Calculated properties

At the GGA-PBEsol level, O at a vacancy of Pt near Pt on Si's site in platinum silicide (No. 62) (remark: not checked against measurements; the crystal distorts easily, so it may depend on the cell; may not be converged with the cell's size; may depend on the cell's size) shows a formation energy relative to that of off-center O on Si's site of -0.85 eV.